{"compound": "Ag2SnTiS4", "space_group": "Pmn21", "method": "HSE06", "formation energy [eV/atom]": -0.67}
{"compound": "Pb7S4Se3", "space_group": "P1", "method": "HSE06", "calculated widest gap near the Fermi level [eV]": 0.807, "calculated gap between filled and empty levels [eV]": 0.807}
{"compound": "Sc3SiN", "system": "(100)-oriented slab, ~9 Å thick, indexed on the ordered crystal's axes, outermost Sc replaced by Ga", "method": "HSE06", "density of states within about 0.2 eV of the Fermi level [states/eV per atom]": 0.397}
{"compound": "Ta2Ge", "space_group": "I4/mcm", "system": "(101) facet, 10.0 Å thick film", "method": "PBEsol", "work function [eV]": 4.10}
{"compound": "A15 triniobium germanide", "system": "germanium-site scandium, sublattice concentration 1/8", "method": "r2SCAN", "lattice constant a [Å]": 5.167, "mean distance from the doped site to its 12 nearest neighbours [Å]": 2.951, "change in volume per atom [%]": 1.187}
{"compound": "Pb4SnSSe4", "space_group": "C2/m", "method": "PBEsol", "volume [Å³/atom]": 27.4}
{"compound": "CrPt4Ni3", "space_group": "C2/m", "system": "nickel-site lithium (next to 4 Ni and 8 Pt), sublattice concentration 1/12", "method": "r²SCAN+rVV10", "density of states within about 0.4 eV of the Fermi level [states/eV per atom]": 0.895, "spin polarisation near the Fermi level [%]": -21.09, "net spin moment of the cell [μB]": 24.23, "largest spin moment on one atom [μB]": 2.875}
{"compound": "Ti2Mo6CN3", "space_group": "C2", "system": "neutral Mo vacancy (next to 3 N), 36-atom cell, from the pure elements", "method": "r2SCAN", "formation energy [eV]": 2.57}
{"compound": "discandium carbide", "space_group": "P-3m1", "system": "scandium-site gold, sublattice concentration 1/18", "method": "r2SCAN", "substitution energy [eV]": 1.23}
{"compound": "Sc4TiSb5", "space_group": "I4/mmm", "system": "(100) facet, 8.1 Å thick film", "method": "vdW-DF2", "work function [eV]": 4.44}
{"compound": "tantalum(V) oxide", "space_group": "Pmmn", "system": "tantalum-site chromium, 25% Cr doping", "method": "PBEsol+SOC", "net spin moment of the cell [μB]": 1, "largest spin moment on one atom [μB]": 0.971, "largest orbital moment on one atom, in size [μB]": 0.014}
{"compound": "TiPdIn", "space_group": "P-62m", "method": "BEEF-vdW", "volume [Å³/atom]": 18.0}
{"compound": "Y2In2SeS5", "space_group": "Cm", "method": "PET-MAD-S 1.6+D3(BJ) (machine-learned potential)", "bulk modulus [GPa]": 37}
{"compound": "corundum-type titanium sesquioxide", "method": "HISS", "density of states within about 0.4 eV of the Fermi level [states/eV per atom]": 0.000}
{"compound": "CaMnRuGe2", "space_group": "I-4m2", "method": "HSE06", "calculated band gap [eV]": 0.00}
{"compound": "Ba2PtAs2", "space_group": "C2/m", "system": "(010) surface, 4.3 Å film", "method": "WC", "electron affinity [eV]": 1.67}